Simulation summary

Formula	Symmetry	Theory	Result	lab value
rock-salt MnO	Fm3̄m	r2SCAN	formation energy -1.9 eV/atom	formation enthalpy -96 kcal/mol (298 K)
LiBaInAs₂	I4̄m2	HSE06	theoretical band-gap energy 0.9 eV	-
alpha-GeSe	Pnma	r²SCAN+D4, averaged at 300 K	mean hole effective mass m_h* 0.12 m_e	-
BiGeSbO₆	P312	HSE06	theoretical minimum direct energy gap 4.18 eV	-
ZnWN₂	P6̄m2	B3LYP	theoretical band-gap energy 0.0 eV	-
Ag₃TaTe₄	P4̄3m	r²SCAN+rVV10	V/N 32 Å³/atom	-
CaRu3B2	P6/mmm	PBEsol	bulk modulus B 218 GPa	-
garnet-type Ca₃Lu₂Ge₃O₁₂	-	HSE06	theoretical minimum direct energy gap 5.16 eV	-
MgVPt₂	P4/mmm	r2SCAN	formation energy -0.8 eV/atom	-
Y₆UO₁₂	R3̄	r2SCAN	fraction of the phonon thermal conductivity carried by interband tunneling at 300 K (r2SCAN BTE) 10 %; κ_ph anisotropy (most conductive over least conductive direction) at T = 300 K in r2SCAN 1.3; κ_lat along the lowest-conductivity axis (T = 300 K, r²SCAN) 4.54 W m⁻¹ K⁻¹; mean phonon Γ/ω (r2SCAN, 300 K) 2.1 %; lattice contribution to the thermal conductivity at 300 K, maximized over direction (Boltzmann equation, r2SCAN functional) 5.79 W m⁻¹ K⁻¹; mean free path above which phonons carry half of the heat at 300 K (Boltzmann transport, r²SCAN) 48.3 nm	-
MgCl₂·2H₂O	C2/m	r²SCAN+rVV10	theoretical band-gap energy 6.1 eV	-
YSeS	P4/nmm	vdW-DF3-opt2	formation energy -1.8 eV/atom	-